First-principles data

- BaSrTi2O6 in Fm-3m, biaxially strained by -1.2% in the (110) plane: rigid-ion Morse (force field) strain energy Es 4.026 meV/atom, half-trace of the in-plane stress tensor (compression negative) -4.392 GPa
- Ba2NbTiO6 in P4/mmm, biaxially strained by +2% in the (110) plane: PET-OMAD-S (machine-learned potential) strain energy Es 10.71 meV/atom, half-trace of the in-plane stress tensor (compression negative) 6.358 GPa
- rock-salt BaSe, biaxially strained by +0.75% in the (001) plane: r2SCAN+D3(BJ) strain energy Es 0.986 meV/atom, half-trace of the in-plane stress tensor (compression negative) 0.746 GPa
- ordered Ge0.5Si2.5C in R3m, biaxially strained by +1% in the (0001) plane: PET-OMat-S (machine-learned potential) strain energy Es 1.353 meV/atom, half-trace of the in-plane stress tensor (compression negative) 1.466 GPa
- BiTe in P-3m1, -1% biaxial strain in the (0001) plane: PET-MAD-S 1.6+D3(BJ) (machine-learned potential) strain energy Es 1.089 meV/atom, half-trace of the in-plane stress tensor (compression negative) -0.500 GPa
- hexagonal ZnSe, biaxially strained by +1% in the (0001) plane: PET-OMAD-S+D3(BJ) (machine-learned potential) strain energy Es 1.820 meV/atom, half-trace of the in-plane stress tensor (compression negative) 1.335 GPa
- tetragonal BaTiO3 in P4mm, -4.5% strain along [001], no Poisson relaxation: SevenNet-0 (machine-learned potential) strain energy Es 8.061 meV/atom, applied uniaxial stress (σ > 0 for tension) -4.739 GPa
- HfTiN2 in P-6m2, -1% biaxial strain in the (11-20) plane: MACE-MPA-0 (machine-learned potential) strain energy Es 3.892 meV/atom, half-trace of the in-plane stress tensor (compression negative) -5.979 GPa
- Sc2InN3 in P-3m1, under biaxial strain of +2.4% in the (0001) plane, other dimensions fixed: PET-MAD-S 1.6 (machine-learned potential) strain energy Es 19.56 meV/atom, half-trace of the in-plane stress tensor (compression negative) 10.57 GPa
- ZrNF in F-43m, uniaxially strained by +0.5% along [001]: PBEsol strain energy Es 0.281 meV/atom, applied uniaxial stress (σ > 0 for tension) 1.984 GPa
- InAlO3 in R32, +0.5% biaxial strain in the (0001) plane: PBEsol strain energy Es 0.673 meV/atom, half-trace of the in-plane stress tensor (compression negative) 2.155 GPa
- TiCo2Al in P4/mmm, -3% uniaxial strain along [001]: EAM (force field) (remark: doubtful: it relaxed to a cell whose proportions differ from the given one's by over 8%) strain energy Es 2.284 meV/atom, applied uniaxial stress (σ > 0 for tension) -1.954 GPa
- Ba2TiSnO6 in P4/mmm, uniaxially strained by +1.5% along [110]: r2SCAN strain energy Es 2.337 meV/atom, applied uniaxial stress (σ > 0 for tension) 3.976 GPa
- Ga3TeS2, 2D form, uniaxial strain εyy = +0.75%, y in-plane and ⊥ shortest lattice vector: PBE strain energy Es 0.331 meV/atom, σ2D (uniaxial, tensile positive) 0.509 N/m
- Ta5P6 in P6_3/mcm, uniaxially strained by +2% along [11-20]: PET-OMat-S (machine-learned potential) strain energy Es 2.594 meV/atom, applied uniaxial stress (σ > 0 for tension) 2.526 GPa
- Ba4HfO6 in R-3c, +1.5% strain along [0001], no Poisson relaxation: SevenNet-l3i5 (machine-learned potential) strain energy Es 2.419 meV/atom, applied uniaxial stress (σ > 0 for tension) 2.676 GPa
- CoNiSi4 in P4/mmm, uniaxially strained by -2% along [001]: PET-OMat-S (machine-learned potential) strain energy Es 1.496 meV/atom, applied uniaxial stress (σ > 0 for tension) -1.952 GPa
- CaTiCl5 in C2/c, +1.5% uniaxial strain along [001], other dimensions held: PET-OMat-S (machine-learned potential) strain energy Es 1.153 meV/atom, applied uniaxial stress (σ > 0 for tension) 0.873 GPa
- Pb2ZrNbO6 in P4/mmm, uniaxially strained by -1.5% along [110]: SevenNet-l3i5 (machine-learned potential) strain energy Es 1.384 meV/atom, applied uniaxial stress (σ > 0 for tension) -2.037 GPa
- Mg3ZnO4 in Pmmm, -2% uniaxial strain along [100]: WC strain energy Es 3.642 meV/atom, applied uniaxial stress (σ > 0 for tension) -6.192 GPa
- Sn3Se2Te in P-3m1, -1.5% biaxial strain in the (0001) plane: PBEsol strain energy Es 3.110 meV/atom, half-trace of the in-plane stress tensor (compression negative) -1.130 GPa
- Nb2WMo2 in I4/mmm, uniaxially strained by -4.5% along [100]: PET-OMat-S (machine-learned potential) strain energy Es 34.40 meV/atom, applied uniaxial stress (σ > 0 for tension) -15.00 GPa
- Al8P4Sb3As in R3m, biaxially strained by -4.5% in the (0001) plane: LDA (remark: doubtful: it includes the strain energy of another functional's geometry) strain energy Es 32.84 meV/atom
- Ag2Al2SeS3 in C2, under biaxial strain of +3% in the (001) plane, other dimensions fixed: MACE-MPA-0 (machine-learned potential) strain energy Es 14.94 meV/atom, half-trace of the in-plane stress tensor (compression negative) 3.350 GPa
- ZrMoS4 in P-6m2, uniaxially strained by +0.8% along [0001]: GFN1-xTB (tight binding) (remark: doubtful: it relaxed to a cell whose proportions differ from the given one's by over 8%) strain energy Es 0.234 meV/atom, applied uniaxial stress (σ > 0 for tension) 0.542 GPa
- Ta2O5 in Pbam, -1.2% biaxial strain in the (010) plane: PBE strain energy Es 1.012 meV/atom, half-trace of the in-plane stress tensor (compression negative) -0.718 GPa
- GaAlO3 in R-3, +2.4% biaxial strain in the (10-10) plane: MACE-MPA-0 (machine-learned potential) strain energy Es 12.90 meV/atom, half-trace of the in-plane stress tensor (compression negative) 8.936 GPa
- α-quartz SiO2 in P3221, -2% biaxial strain in the (0001) plane: Vashishta (force field) strain energy Es 2.440 meV/atom, half-trace of the in-plane stress tensor (compression negative) -1.594 GPa
- Sn3Se4Te2 in P-3m1, under biaxial strain of +2% in the (0001) plane, other dimensions fixed: PBE+D3(BJ) strain energy Es 6.689 meV/atom, half-trace of the in-plane stress tensor (compression negative) 1.953 GPa
- MgGaAlO4 in Imma, -2.4% uniaxial strain along [100], other dimensions held: PBEsol strain energy Es 6.467 meV/atom, applied uniaxial stress (σ > 0 for tension) -8.357 GPa
- hexagonal WO3 in P6/mmm, uniaxially strained by +1% along [11-20]: MACE-MPA-0 (machine-learned potential) strain energy Es 1.482 meV/atom, applied uniaxial stress (σ > 0 for tension) 3.027 GPa
- MgZn3O4 in I-42m, -1.5% biaxial strain in the (100) plane: rigid-ion Morse (force field) strain energy Es 1.363 meV/atom, half-trace of the in-plane stress tensor (compression negative) -1.283 GPa